With r²SCAN+rVV10, we obtain for KMgP (space group P63/mmc) a crystallographic density D_x of 1.93 g cm⁻³ and an E_coh of 2.75 eV per atom.
With DFT-HSE06, we obtain for Li₁₀Hf₂MoN₈ (space group No. 11) a crystallographic density D_x of 5.09 g cm⁻³.
Calculations on BaCeAg₂O₄ (space group No. 12) with DFT-r2SCAN yield a crystallographic density D_x of 5.81 g cm⁻³, a formation energy with respect to competing phases of 49 meV per atom and an E_coh of 5.05 eV per atom.
Calculations on LiMgPt₃Zn (space group No. 99) with DFT-r2SCAN yield a crystallographic density D_x of 13.35 g cm⁻³, a formation energy with respect to competing phases of 40 meV per atom, an E_coh of 4.32 eV per atom and a N(E_F) of 0.247 per eV per atom.
Calculations on Li₂MgCl₄ (space group No. 36) with DFT-PBEsol yield a crystallographic density D_x of 1.82 g cm⁻³.
With r²SCAN+D4, we obtain for phosphorus trichloride (PCl₃) (space group No. 148) a crystallographic density D_x of 1.89 g cm⁻³.
With DFT-r2SCAN, we obtain for Li₃BiO₄ (space group No. 136) a crystallographic density D_x of 6.08 g cm⁻³, a formation energy with respect to competing phases of -38 meV per atom and an E_coh of 3.97 eV per atom.
Calculations on LiInAlP2 (space group R-3m) with DFT-r2SCAN yield a crystallographic density D_x of 3.36 g cm⁻³ and an E_coh of 3.43 eV per atom.
With DFT-r2SCAN, we obtain for Ni₃Be₂Si₄ (space group No. 119) a crystallographic density D_x of 4.65 g cm⁻³, an E_coh of 4.79 eV per atom and a N(E_F) of 0.319 per eV per atom.
With r²SCAN+rVV10, we obtain for NaCaSb (space group No. 189) a crystallographic density D_x of 3.59 g cm⁻³, a formation energy with respect to competing phases of -30 meV per atom and an E_coh of 3.00 eV per atom.
Calculations on BaCu₂Ge₂ (space group No. 139) with DFT-PBE yield a crystallographic density D_x of 6.63 g cm⁻³, a formation energy with respect to competing phases of 2 meV per atom, an E_coh of 3.61 eV per atom and a N(E_F) of 0.39 per eV per atom.
With DFT-r2SCAN, we obtain for MgHfZr (space group No. 129) a crystallographic density D_x of 7.20 g cm⁻³, an E_coh of 4.59 eV per atom and a N(E_F) of 0.889 per eV per atom.
With DFT-r2SCAN, we obtain for LuYO2Cl2 (space group P4mm) a crystallographic density D_x of 6.14 g cm⁻³, a formation energy with respect to competing phases of 45 meV per atom and an E_coh of 6.16 eV per atom.
With r²SCAN+rVV10, we obtain for ScNbN₂ (space group No. 194) a crystallographic density D_x of 6.41 g cm⁻³, a formation energy with respect to competing phases of -111 meV per atom and an E_coh of 7.10 eV per atom.
Calculations on DyScOS₂ (space group No. 129) with DFT-r2SCAN yield a crystallographic density D_x of 5.12 g cm⁻³ and a formation energy with respect to competing phases of 94 meV per atom.
With DFT-r2SCAN, we obtain for LuCuSn (space group No. 186) a crystallographic density D_x of 9.65 g cm⁻³, a formation energy with respect to competing phases of 13 meV per atom and a N(E_F) of 0.12 per eV per atom.
Calculations on Mn₃Pt (space group No. 139) with DFT-r2SCAN yield a crystallographic density D_x of 10.23 g cm⁻³, an E_coh of 4.32 eV per atom and a N(E_F) of 0.385 per eV per atom.
Calculations on RuRhSb₂ (space group No. 14) (spin polarisation off) with DFT-r2SCAN yield a crystallographic density D_x of 10.03 g cm⁻³, an E_coh of 4.58 eV per atom and a N(E_F) of 0.152 per eV per atom.
Calculations on BaNiSn₃ (space group No. 107) with DFT-r2SCAN yield a crystallographic density D_x of 7.16 g cm⁻³, a formation energy with respect to competing phases of 10 meV per atom, an E_coh of 3.79 eV per atom and a N(E_F) of 0.38 per eV per atom.
With DFT-r2SCAN, we obtain for La₃CuSnS₇ (space group No. 173) a crystallographic density D_x of 4.82 g cm⁻³, a formation energy with respect to competing phases of -38 meV per atom and an E_coh of 5.09 eV per atom. Experimentally, it has a density of 4.922 g/cm³ (hexagonal, calculated from X-ray cell).
With DFT-r2SCAN, we obtain for Ca₂Pt₂Al (space group No. 15) a crystallographic density D_x of 7.75 g cm⁻³, a formation energy with respect to competing phases of -56 meV per atom, an E_coh of 4.91 eV per atom and a N(E_F) of 0.33 per eV per atom.
Calculations on ScAu₂Bi (space group No. 123) with DFT-r2SCAN yield a crystallographic density D_x of 12.93 g cm⁻³, a formation energy with respect to competing phases of 233 meV per atom, an E_coh of 3.71 eV per atom and a N(E_F) of 0.46 per eV per atom.
With r²SCAN+rVV10, we obtain for CH₃NH₃SnI₃ (space group No. 6) a crystallographic density D_x of 3.69 g cm⁻³, a formation energy with respect to competing phases of 41 meV per atom and an E_coh of 3.25 eV per atom.
With DFT-r2SCAN, we obtain for Zr₅Ti (space group No. 189) a crystallographic density D_x of 6.21 g cm⁻³, a formation energy with respect to competing phases of 37 meV per atom, an E_coh of 5.49 eV per atom and a N(E_F) of 0.61 per eV per atom.